First-principles data

DFT (PBEsol) gives BaGaPO in P3m1, #156 a CBM effective mass of 0.30 m_e.